First-principles data

GeO2 [P42/mnm], slip by [001] on (010), between atomic planes 0.49 Å apart by DFT (r2SCAN) (remark: not checked against measurements; the crystal came apart on this path, so it's no barrier to slip) → unstable stacking energy, atoms relaxed laterally as well as along the fault normal 2280 mJ/m², fraction of the full slip at which the generalized stacking fault energy peaks, also relaxed laterally 0.5
Si [Fd-3m], γ-line for a rigid shift of 1/2[110] on the (001) plane, d = 1.36 Å between the atomic planes on either side of the cut by LDA on r²SCAN geometries (remark: not checked against measurements) → γ_usf with in-plane atomic positions held fixed and relaxation along the plane normal 2508 mJ/m²
MoSi2 [I4/mmm], γ-line for a rigid shift of 1/2[1-11] on the (110) plane, 2.20 Å between the planes across the cut, 3% out-of-plane compressive strain, constant-stress enthalpy including the work done against the normal load by DFT (r2SCAN) (remark: not checked against measurements) → unstable stacking energy, atoms relaxed laterally as well as along the fault normal 2356 mJ/m², fraction of the full slip at which the generalized stacking fault energy peaks, also relaxed laterally 0.28
AuAl2 [Fm-3m], γ-line for a rigid shift of 1/2[1-10] on the (111) plane, d = 1.74 Å between the atomic planes on either side of the cut by PBEsol on r²SCAN geometries (remark: not checked against measurements) → γ_usf with in-plane atomic positions held fixed and relaxation along the plane normal 1314 mJ/m²
AlAs [F-43m], γ-line for a rigid shift of 1/6[11-2] on the (111) plane, slip between the narrowly spaced planes (glide set), 3% out-of-plane tension, p–V-type work against that constant normal stress counted by LDA on r²SCAN geometries (remark: not checked against measurements) → γ_usf with in-plane atomic positions held fixed and relaxation along the plane normal 1232 mJ/m², generalised stacking fault energy at complete slip, with relaxation restricted to the normal direction 11.8 mJ/m²
SiC [F-43m], γ-line for a rigid shift of 1/2[1-10] on the (111) plane, shuffle set, free-electron concentration of 10×10²⁰ cm⁻³ by DFT (r2SCAN) (remark: not checked against measurements) → γ_usf with in-plane atomic positions held fixed and relaxation along the plane normal 4072 mJ/m², fraction of the full slip at which the generalized stacking fault energy peaks, relaxed only along the normal 0.5, τ_max (relaxed only along the normal) 42.02 GPa
NiAl [Pm-3m], γ-line for a rigid shift of 1/2[1-11] on the (110) plane, 3% tensile strain normal to the plane, including the work done against the constant normal stress by DFT (r2SCAN) (remark: not checked against measurements; the energy rises all the way to the end) → unstable stacking energy, atoms relaxed laterally as well as along the fault normal 676 mJ/m², fraction of the full slip at which the generalized stacking fault energy peaks, also relaxed laterally 1
GaP [F-43m], slip by 1/2[1-10] on (111), in the shuffle set, with 2×10²⁰ free electrons per cm³ by LDA on r²SCAN geometries (remark: not checked against measurements) → γ_usf with in-plane atomic positions held fixed and relaxation along the plane normal 1368 mJ/m²
ZnO [P63mc], slip along [0001] on the (10-10) plane, d = 1.87 Å between the atomic planes on either side of the cut by LDA on r²SCAN geometries (remark: not checked against measurements; a relaxation didn't converge; the crystal came apart on this path, so it's no barrier to slip) → γ_usf with in-plane atomic positions held fixed and relaxation along the plane normal 2780 mJ/m²
Cu3Au [Pm-3m], γ-line for a rigid shift of 1/6[11-2] on the (111) plane, cut at d = 2.12 Å, in-plane biaxial strain ε∥ = +2% (tension positive) by LDA on r²SCAN geometries (remark: not checked against measurements) → γ_usf with in-plane atomic positions held fixed and relaxation along the plane normal 246 mJ/m², generalised stacking fault energy at complete slip, with relaxation restricted to the normal direction 208 mJ/m²
Re [P63/mmc], γ-line for a rigid shift of 1/3[-12-10] on the (10-10) plane, 3% tensile strain normal to the plane, including the work done against the constant normal stress by PBEsol on r²SCAN geometries (remark: not checked against measurements) → γ_usf with in-plane atomic positions held fixed and relaxation along the plane normal 704 mJ/m²
TiC [Fm-3m], γ-line for a rigid shift of 1/2[1-10] on the (110) plane, 2% biaxial compressive strain in the plane by LDA on r²SCAN geometries (remark: not checked against measurements) → γ_usf with in-plane atomic positions held fixed and relaxation along the plane normal 2945 mJ/m²
CdTe [F-43m], γ-line for a rigid shift of 1/2[1-10] on the (111) plane, shuffle set, p = 2×10²⁰ cm⁻³ by DFT (r2SCAN) (remark: not checked against measurements) → unstable stacking energy, atoms relaxed laterally as well as along the fault normal 404 mJ/m², fraction of the full slip at which the generalized stacking fault energy peaks, also relaxed laterally 0.5
BN [P63mc], slip by 1/3[2-1-10] on (0001), in the shuffle set by LDA on r²SCAN geometries (remark: not checked against measurements) → γ_usf with in-plane atomic positions held fixed and relaxation along the plane normal 7457 mJ/m²
InAs [F-43m], slip by 1/2[1-10] on (111), in the shuffle set, under 2% compressive biaxial strain in the plane by PBEsol on r²SCAN geometries (remark: not checked against measurements) → unstable stacking energy, atoms relaxed laterally as well as along the fault normal 602 mJ/m²
BeO [P63mc], γ-line for a rigid shift of 1/3[1-100] on the (0001) plane, glide set, ε∥ = +2% (biaxial, in the slip plane, tension positive) by DFT (r2SCAN) (remark: not checked against measurements) → γ_usf with in-plane atomic positions held fixed and relaxation along the plane normal 1476 mJ/m², fraction of the full slip at which the generalized stacking fault energy peaks, relaxed only along the normal 0.5, τ_max (relaxed only along the normal) 29.33 GPa, generalised stacking fault energy at complete slip, with relaxation restricted to the normal direction 99.6 mJ/m²
Hf [P63/mmc], slip by 1/3[1-100] on (0001), under 3% tensile strain along the plane's normal, counting the work against that constant stress by LDA on r²SCAN geometries (remark: not checked against measurements) → γ_usf with in-plane atomic positions held fixed and relaxation along the plane normal 378 mJ/m², generalised stacking fault energy at complete slip, with relaxation restricted to the normal direction 303 mJ/m²
GaSb [F-43m], γ-line for a rigid shift of 1/2[1-10] on the (111) plane, shuffle set, free-electron concentration of 10×10²⁰ cm⁻³ by HSE06 on r²SCAN geometries (remark: not checked against measurements; the cell has little or no gap) → unstable stacking energy, atoms relaxed laterally as well as along the fault normal 678 mJ/m²
WSi2 [I4/mmm], γ-line for a rigid shift of 1/2[1-11] on the (110) plane, cut at d = 2.29 Å, in-plane biaxial strain ε∥ = −2% (tension positive) by PBEsol on r²SCAN geometries (remark: not checked against measurements) → γ_usf with in-plane atomic positions held fixed and relaxation along the plane normal 2509 mJ/m²
CoAl [Pm-3m], γ-line for a rigid shift of 1/2[1-11] on the (110) plane, 2% biaxial compressive strain in the plane by PBEsol on r²SCAN geometries (remark: not checked against measurements) → γ_usf with in-plane atomic positions held fixed and relaxation along the plane normal 1423 mJ/m², generalised stacking fault energy at complete slip, with relaxation restricted to the normal direction 1291 mJ/m²
Ti [P63/mmc], γ-line for a rigid shift of 1/3[-12-10] on the (10-11) plane by LDA on r²SCAN geometries (remark: not checked against measurements) → γ_usf with in-plane atomic positions held fixed and relaxation along the plane normal 771 mJ/m²
InP [F-43m], γ-line for a rigid shift of 1/6[11-2] on the (111) plane, glide set, n-type, free carriers 2×10²⁰ /cm³ by DFT (r2SCAN) (remark: not checked against measurements) → γ_usf with in-plane atomic positions held fixed and relaxation along the plane normal 1104 mJ/m², fraction of the full slip at which the generalized stacking fault energy peaks, relaxed only along the normal 0.5, τ_max (relaxed only along the normal) 14.95 GPa, generalised stacking fault energy at complete slip, with relaxation restricted to the normal direction 22.5 mJ/m²
AuSn [P63/mmc], γ-line for a rigid shift of 1/3[2-1-10] on the (01-11) plane, d = 1.30 Å between the atomic planes on either side of the cut by DFT (r2SCAN) (remark: not checked against measurements) → γ_usf with in-plane atomic positions held fixed and relaxation along the plane normal 681 mJ/m², fraction of the full slip at which the generalized stacking fault energy peaks, relaxed only along the normal 0.5, τ_max (relaxed only along the normal) 5.45 GPa
InN [P63mc], γ-line for a rigid shift of 1/3[-12-10] on the (10-10) plane, cut at d = 2.03 Å, in-plane biaxial strain ε∥ = +2% (tension positive) by PBEsol on r²SCAN geometries (remark: not checked against measurements) → γ_usf with in-plane atomic positions held fixed and relaxation along the plane normal 1557 mJ/m²